Cd11In(CN2)12(1 0 1) surface in C2/m by r2SCAN → E_vac − E_VBM 5.1 eV